La2B3Cl (P-6m2)
functional: DFT-r2SCAN
unit-cell parameter a: 7.816 Å
c: 8.242 Å

wurtzite GaN containing 25 at.% scandium relative to total cations, (0001) film, in-plane biaxial strain 0%, a single quasi-random Ga36Sc12N48 configuration
functional: r²SCAN+rVV10
remark: not checked against measurements
a lattice parameter: 3.267 Å
lattice parameter c: 5.192 Å

(Al, Ta) co-doped anatase TiO2 (2 Al_Ti + 2 Ta_Ti in 8 f.u.), most stable of the configurations tested, unstressed, C222 space group, axes in the ideal anatase setting with a ≤ b
functional: DFT-PBEsol
remark: not checked against measurements
unit cell parameter a: 3.763 Å
b lattice parameter: 3.763 Å
c: 9.639 Å
volume per f.u.: 34.12 Å³

perovskite-phase SrTiO3 with Ge occupying 1 of the Ti sites in 4 formula units, unstressed P4/m structure, pseudo-cubic axes ordered a ≤ b ≤ c
functional: DFT (LDA)
remark: not checked against measurements
unit cell parameter a: 3.825 Å
b lattice parameter: 3.825 Å
c: 3.846 Å
volume per f.u.: 56.25 Å³
average inter-octahedral bond angle at the shared anions: 173.9 deg

AlN (wurtzite), Mg content 8.33% and Zr content 8.33% of cation sites, (0001) film, in-plane biaxial strain +3%, a single quasi-random Al40Mg4Zr4N48 configuration
functional: DFT-PBEsol
remark: not checked against measurements
a lattice parameter: 3.278 Å
lattice parameter c: 4.864 Å

wurtzite GaN containing 41.7 at.% scandium relative to total cations, (0001) film, in-plane biaxial strain +3%, a single quasi-random Ga28Sc20N48 configuration
functional: DFT (LDA)
remark: not checked against measurements
a lattice parameter: 3.402 Å
lattice parameter c: 4.880 Å

rock salt Ga0.75Sc0.25N with Al on 50% of the cation sites, stress-free, one quasi-random Al24Sc12Ga12N48 cell
functional: DFT-PBEsol
a lattice parameter: 4.213 Å

Zr5Sb3Se (P6_3/mcm)
functional: DFT-r2SCAN
unit-cell parameter a: 8.560 Å
c: 6.114 Å

Rh2P (Fm-3m)
functional: DFT-r2SCAN
unit-cell parameter a: 5.507 Å
experiment: a = 5.498 Å (C1, powder, X-ray diffraction)

rock salt Al0.75Sc0.25N with Ti on 12.5% of the cation sites and compensating vacancies on 4.17% of the cation sites, stress-free, one quasi-random Al28Sc12Ti6N48 cell
functional: DFT (LDA)
remark: not checked against measurements
a lattice parameter: 4.161 Å

elemental silver (Ag)
functional: DFT-PBEsol
unit-cell parameter a: 4.0536 Å
experiment: a = 4.087 Å (fcc, powder)

AlN (wurtzite), Be content 8.33% and Sn content 8.33% of cation sites, cell and ions relaxed to zero stress, single Al40Be4Sn4N48 SQS cell
functional: DFT-HSE06
remark: not checked against measurements
a lattice parameter: 3.119 Å
lattice parameter c: 4.984 Å

rutile-phase TiO2 containing 2 La in place of Ti and 1 vacant O site per 8 formula units, (001) film at a biaxial strain of -2%, lowest-energy atomic arrangement found, space group P1, ideal rutile basis with a ≤ b
functional: DFT-PBEsol
remark: not checked against measurements; the rutile cell is partly reconstructed
unit cell parameter a: 5.003 Å
b lattice parameter: 5.022 Å
c: 3.117 Å
volume per f.u.: 37.89 Å³
maximum angular distortion of the unit cell from 90°: 13.5 deg

polar orthorhombic (Pca21) Hf0.5Zr0.5O2 with Ba on 3.12% of the cation sites and compensating vacancies on 1.56% of the O sites, (001) film at +2% biaxial strain, one quasi-random Zr16Hf15BaO63 cell
functional: DFT-r2SCAN
remark: not checked against measurements
a lattice parameter: 5.394 Å
unit-cell parameter b: 5.156 Å
lattice parameter c: 5.053 Å

perovskite SrTiO3 with 1 La for Sr and 1 Al for Ti in 8 formula units, one quasi-random cell, stress-free, space group P1, pseudocubic axes a ≤ b ≤ c
functional: DFT-PBEsol
remark: not checked against measurements
unit cell parameter a: 3.869 Å
b lattice parameter: 3.878 Å
c: 3.879 Å
volume per f.u.: 58.22 Å³
average inter-octahedral bond angle at the shared anions: 169.8 deg
maximum angular distortion of the unit cell from 90°: 0.1 deg

(Zn, Si) co-doped layered hexagonal GaN with 4.17% Zn and 4.17% Si on the cation sites, layers held flat, cell and ions relaxed to zero stress, single Ga44Zn2Si2N48 SQS cell
functional: r²SCAN+rVV10
remark: not checked against measurements
a lattice parameter: 3.293 Å
lattice parameter c: 4.690 Å